Simulation summary

| formula | space group | method | shortest distance from Sb to another atom [Å] |
|---|---|---|---|
| SbSe2 | C2/m | r²SCAN+D3(BJ) | 2.599 |